DFT results

Calculations on ReOCl$_4$ (I4, no. 79) with r2SCAN+rVV10 yield a maximum local magnetic moment of 0.29 μB, a magnetisation μ$_{0M}$ of 0.00 T and a FM stabilisation energy against the most favourable competing order of -1 meV per magnetic atom.
Calculations on Mg2PdPt (I4/mmm) with r²SCAN yield a modulus of rigidity (G) of 49 GPa and an E of 130 GPa.
Calculations on FeSeF$_7$ (R-3m, no. 166) with r2SCAN+U+rVV10 yield a density of 2.67 g/cm³ and an energy above the convex hull of competing phases of 149 meV per atom.
With r2SCAN+rVV10, we obtain for CuAuSeO4 (Imma) a density of 7.89 g/cm³, an energy above the convex hull of competing phases of 224 meV per atom, an E$_{coh}$ of 3.56 eV per atom and a DOS at E$_F$ of 0.06 per eV per atom.
Calculations on PdScTe$_3$ (P6$_3$/mmc, no. 194) with r2SCAN+rVV10 yield an enthalpy of formation of -0.83 eV per atom.
Calculations on orthorhombic zinc silicon nitride (Pna2$_1$, no. 33) with AFQMC on the volume (with the RPA's size correction) yield a B$_0$ (AFQMC) of 216 GPa, a volume from auxiliary-field quantum Monte Carlo of 10.36 Å^3/atom and a relative change in cell volume on going from DFT to auxiliary-field QMC of 0.8 %.
With r2SCAN+U, we obtain for Cu4FeGa3Rh2O11 (P3m1) a modulus of rigidity (G) of 52 GPa and an E of 143 GPa.
With r2SCAN+rVV10, we obtain for MoMn$_3$AlAs$_4$ (Pm, no. 6) a mean atomic volume of 18.3 Å^3/atom.
With r²SCAN, we obtain for MoMnCo$_2$ (Cmcm, no. 63) a net spin moment of 1.72 Bohr magnetons per atom.
Calculations on Pr$_3$Lu$_3$CrSbTe (P-6, no. 174) with r²SCAN yield a modulus of rigidity (G) of 35 GPa and an E of 86 GPa.
Calculations on Zr2TiN4 (P21/m) with r²SCAN yield a mean atomic volume of 11.1 Å^3/atom.
With r²SCAN, we obtain for Y$_3$N (P6$_3$22, no. 182) a net spin moment of 0.54 Bohr magnetons per atom.
With r²SCAN, we obtain for Ni$_5$B$_3$ (P-1, no. 2) an enthalpy of formation of -0.28 eV per atom.
With r2SCAN+rVV10, we obtain for CdIn$_2$SnBi$_4$ (I-42m, no. 121) a mean atomic volume of 37.7 Å^3/atom.
With r²SCAN, we obtain for MoN2 (R3m) a density of 5.50 g/cm³, an energy above the convex hull of competing phases of 795 meV per atom and a DOS at E$_F$ of 0.23 per eV per atom.
Calculations on defect chalcopyrite ZnGa2Se4 (I-4) with HSE yield an enthalpy of formation of -0.78 eV per atom.